First-principles data

According to DFT-r2SCAN, Na substituting for Mg in Mg6MnO8 (Fm-3m) (4.17% Na) has a M_tot per cell of 11 μB and a largest atomic spin magnetic moment of 2.665 μB. According to MGGAC, Sn_Ni in spinel Ni2GeO4 (doped with 25% tin) (remark: doubtful: the moment doesn't fit the electron count, so bands are partly filled on this k-mesh) has a M_tot per cell of 4.911 μB and a largest atomic spin magnetic moment of 1.567 μB. At the DFT-r2SCAN level, neutral Vac_O (4-fold site) in Sc2SiO5 (I41/amd, No. 141) (32-atom supercell) (remark: doubtful: the moment doesn't fit the electron count, so bands are partly filled on this k-mesh) shows a M_tot per cell of 1.335 μB and a largest atomic spin magnetic moment of 0.120 μB. According to mBJ, neutral Vac_Sb (site 3 of 3) in GaAl5As3Sb3 (Cm, No. 8) (24-atom supercell) (remark: doubtful: the moment doesn't fit the electron count, so bands are partly filled on this k-mesh) has a M_tot per cell of 0.556 μB and a largest atomic spin magnetic moment of 0.041 μB. According to r2SCAN+D3(BJ), C_N (site 1 of 2) in CoN2O2I (Pnma, No. 62) (1 of 16 replaced) has a M_tot per cell of 1 μB and a largest atomic spin magnetic moment of 1.269 μB. At the DFT (LDA) level, P_S (next to 1 Ca and 5 Sr) in Sr3CaS4 (Cmmm, No. 65) (1 of 16 replaced) shows a M_tot per cell of 1 μB and a largest atomic spin magnetic moment of 0.670 μB. According to DFT-r2SCAN, neutral Vac_F (2-fold site) in Rb2FeF5 (P4/mmm, No. 123) (32-atom supercell) (remark: not the ground state) has a M_tot per cell of 19 μB and a largest atomic spin magnetic moment of 4.160 μB. According to DFT-PBEsol, S_Br in Li4CuNBr2 (Immm, No. 71) (1 of 10 replaced) has a M_tot per cell of 1 μB and a largest atomic spin magnetic moment of 0.113 μB.